Relaxed structures from a DFT study of one Cr atom on free-standing pristine graphene, at 2% biaxial tension

They can include metastable forms and reference structures, such as a clean host or a free molecule. Learned potentials proposed many of the starting structures, and made any amorphous part.

A slab (C72Cr, net moment 4 μB), relaxed in r2SCAN+rVV10:
73
Lattice="15.0231 0 0 -7.5115 13.0104 0 0 0 14" pbc="T T F"
C 1.258 0.727 5.941
C 3.758 0.723 5.94
C 6.259 0.723 5.94
C 8.761 0.723 5.94
C 11.262 0.723 5.94
C 13.763 0.727 5.943
C 2.509 1.45 5.939
C 5.008 1.446 5.94
C 7.51 1.446 5.94
C 10.012 1.446 5.94
C 12.511 1.45 5.94
C -0.001 1.454 5.941
C -0.001 2.899 5.939
C 2.505 2.894 5.939
C 5.008 2.892 5.94
C 7.51 2.891 5.94
C 10.013 2.892 5.94
C 12.516 2.894 5.94
C -1.255 3.618 5.939
C 1.252 3.618 5.939
C 3.756 3.616 5.939
C 6.258 3.614 5.939
C 8.762 3.614 5.94
C 11.265 3.616 5.94
C -1.254 5.061 5.939
C 1.251 5.061 5.939
C 3.755 5.061 5.939
C 6.258 5.06 5.939
C 8.762 5.06 5.939
C 11.266 5.061 5.939
C -2.506 5.783 5.939
C -0.001 5.784 5.939
C 2.503 5.783 5.939
C 5.007 5.782 5.939
C 7.51 5.782 5.939
C 10.014 5.782 5.939
C -2.505 7.228 5.939
C -0.001 7.228 5.939
C 2.502 7.228 5.939
C 5.006 7.227 5.939
C 7.51 7.227 5.939
C 10.015 7.227 5.939
C -3.757 7.95 5.939
C 3.754 7.95 5.939
C 6.257 7.949 5.939
C 8.763 7.949 5.939
C -1.253 7.951 5.939
C 1.251 7.951 5.939
C -3.756 9.395 5.94
C -1.253 9.396 5.94
C 1.251 9.396 5.939
C 3.753 9.395 5.939
C 6.257 9.393 5.939
C 8.764 9.393 5.939
C -5.007 10.116 5.94
C -2.504 10.119 5.94
C -0.001 10.119 5.94
C 2.501 10.119 5.94
C 5.004 10.116 5.939
C 7.51 10.112 5.938
C -5.002 11.561 5.94
C -2.503 11.564 5.94
C -0.001 11.564 5.94
C 2.501 11.564 5.94
C 5 11.561 5.939
C 7.51 11.556 5.94
C -6.254 12.284 5.943
C -3.753 12.287 5.94
C -1.252 12.288 5.94
C 1.25 12.288 5.94
C 3.751 12.287 5.94
C 6.251 12.283 5.941
Cr 0.003 0.011 8.062

A slab (C72Cr, net moment 4 μB), relaxed in r2SCAN+rVV10:
73
Lattice="15.0231 0 0 -7.5115 13.0104 0 0 0 14" pbc="T T F"
C 1.258 0.706 5.85
C 3.757 0.713 5.844
C 6.259 0.713 5.843
C 8.762 0.713 5.842
C 11.264 0.713 5.842
C 13.763 0.706 5.848
C 2.508 1.435 5.845
C 5.009 1.437 5.843
C 7.51 1.437 5.843
C 10.012 1.437 5.841
C 12.513 1.435 5.843
C 2.508 2.883 5.844
C 5.009 2.881 5.843
C 7.51 2.882 5.842
C 10.012 2.881 5.841
C 12.513 2.883 5.844
C -1.26 3.612 5.848
C 1.258 3.612 5.848
C 3.757 3.605 5.844
C 6.259 3.605 5.843
C 8.761 3.605 5.842
C 11.264 3.605 5.843
C -1.255 5.054 5.845
C 1.253 5.054 5.846
C 3.756 5.051 5.844
C 6.259 5.05 5.843
C 8.762 5.05 5.843
C 11.265 5.052 5.843
C -2.507 5.776 5.843
C -0.001 5.776 5.847
C 2.505 5.776 5.844
C 5.007 5.774 5.844
C 7.51 5.773 5.843
C 10.014 5.774 5.843
C -2.506 7.22 5.844
C -0.001 7.22 5.846
C 2.504 7.22 5.844
C 5.007 7.219 5.844
C 7.51 7.218 5.844
C 10.014 7.219 5.843
C -3.757 7.942 5.844
C -1.253 7.943 5.845
C 1.251 7.943 5.845
C 3.755 7.942 5.844
C 6.259 7.942 5.844
C 8.762 7.942 5.844
C -3.756 9.387 5.844
C -1.253 9.387 5.845
C 1.251 9.387 5.845
C 3.754 9.387 5.844
C 6.258 9.386 5.845
C 8.763 9.386 5.845
C -5.008 10.109 5.844
C -2.505 10.11 5.844
C -0.001 10.11 5.844
C 2.503 10.11 5.844
C 5.006 10.109 5.844
C 7.51 10.109 5.846
C -5.006 11.553 5.844
C -2.504 11.555 5.844
C -0.001 11.555 5.844
C 2.502 11.555 5.843
C 5.004 11.553 5.843
C 7.51 11.552 5.848
C -6.259 12.275 5.846
C -3.755 12.277 5.844
C -1.252 12.278 5.844
C 1.25 12.278 5.843
C 3.753 12.277 5.843
C 6.256 12.274 5.845
C -0.001 1.43 5.873
C -0.001 2.889 5.87
Cr -0.02 2.122 8.159

A slab (C72Cr, net moment 4 μB), relaxed in r2SCAN+rVV10:
73
Lattice="15.0231 0 0 -7.5115 13.0104 0 0 0 14" pbc="T T F"
C 3.759 0.723 5.846
C 6.26 0.723 5.844
C 8.762 0.722 5.844
C 11.263 0.722 5.845
C 13.76 0.72 5.849
C 2.512 1.448 5.849
C 5.009 1.446 5.844
C 7.51 1.446 5.844
C 10.012 1.446 5.845
C 12.513 1.446 5.847
C -0.003 2.901 5.849
C 2.507 2.895 5.844
C 5.008 2.892 5.843
C 7.511 2.891 5.844
C 10.013 2.891 5.845
C 12.516 2.893 5.849
C -1.256 3.618 5.847
C 1.252 3.619 5.844
C 3.756 3.616 5.843
C 6.259 3.614 5.843
C 8.762 3.614 5.844
C 11.265 3.615 5.847
C -1.254 5.062 5.845
C 1.252 5.062 5.843
C 3.756 5.061 5.841
C 6.259 5.06 5.843
C 8.762 5.059 5.844
C 11.265 5.06 5.845
C -2.506 5.784 5.845
C -0.002 5.784 5.844
C 2.504 5.784 5.842
C 5.007 5.783 5.842
C 7.51 5.782 5.843
C 10.014 5.782 5.844
C -2.505 7.228 5.844
C -0.001 7.229 5.843
C 2.503 7.229 5.842
C 5.007 7.228 5.842
C 7.51 7.227 5.843
C 10.014 7.228 5.844
C 6.258 7.95 5.842
C 8.762 7.95 5.843
C -3.757 7.95 5.844
C -1.253 7.951 5.844
C 1.251 7.951 5.842
C 3.755 7.951 5.841
C -3.756 9.395 5.844
C -1.253 9.397 5.844
C 1.251 9.396 5.843
C 3.754 9.396 5.842
C 6.257 9.395 5.842
C 8.763 9.394 5.844
C -5.008 10.116 5.844
C -2.504 10.119 5.845
C -0.001 10.119 5.844
C 2.502 10.119 5.842
C 5.006 10.117 5.842
C 7.509 10.117 5.843
C -5.007 11.561 5.846
C -2.504 11.564 5.846
C -0.001 11.564 5.844
C 2.502 11.564 5.843
C 5.005 11.563 5.843
C 7.509 11.559 5.844
C -6.259 12.278 5.849
C -3.755 12.286 5.848
C -1.252 12.287 5.845
C 1.25 12.288 5.844
C 3.753 12.287 5.844
C 6.254 12.284 5.844
C 1.257 0.719 5.871
C -0.007 1.449 5.871
Cr 0.617 1.094 8.158
